Niobium-site tantalum in Al9WNbTi (space group Cm) (substitution level 1/5) was studied in DFT-HSE06, where its electronic DOS in a window of about ±0.4 eV centered on the Fermi energy equals 0.141 states/eV per atom.

Within rigid-ion Morse (force field), ZnCaO2(10-10) surface (space group P3_121) (film thickness 15.7 Å) is found to have a surface energy γ of 1.15 J m-2.